DFT results

crystal	space group	functional	computed band gap [eV]
indium yttrium aluminum nitride (InYAl4N6)	P3m1, No. 156	HSE06@PBE	2.69
CO2	C2/c	DFT (PBE)	6.87